Simulation summary

We ran r²SCAN on an O vacancy near the interface of amorphous Al2O3 on amorphous InGaZnO4 (0.6 Å into the amorphous Al2O3 from interface 1, at a site bonded to 3 Al) (remark: one site in one model; shallow levels aren't counted; a lower structure may be missing) and found that its stable charge state q for any E<sub>F</sub> in the a-InGaZnO<sub>4</sub> gap is 2 e.
When interstitial H near the interface of amorphous SiO2 on amorphous InGaZnO4 (4.1 Å into the amorphous SiO2 from interface 2, bonded to 1 O at charge +1, bonded to 1 Si at charge -1) is calculated with r²SCAN (remark: one site in one model; shallow levels aren't counted), the stable charge state q for any E<sub>F</sub> in the a-InGaZnO<sub>4</sub> gap is 1 e.
We ran HSE on oxygen vacancy near the a-HfO<sub>2</sub>/a-InGaZnO<sub>4</sub> interface (2.8 Å from interface 2 in a-InGaZnO<sub>4</sub>, coordinated by 1 Ga, 2 In and 1 Zn) (remark: one site in one model; shallow levels aren't counted; the defect moves or rebonds away from this site; a lower structure may be missing) and found that its stable charge state q for any E<sub>F</sub> in the a-InGaZnO<sub>4</sub> gap is 2 e.